lateral Ta diffusion within the coincidence-lattice interface of Rh(111) on N-terminated TiN(111), matched at 16:13 surface cells, rotated by 13.9°, TiN strained by -0.4% and -0.4% by RPBE (remark: the same calculation in r2SCAN missed its lab check; an idealized interface) => migration barrier of the pair of substitutional Ta and a vacancy on Rh sites (along [-101]) 2.21 eV, migration barrier of the pair of substitutional Ta and a vacancy on Rh sites (along [1-21]) 2.21 eV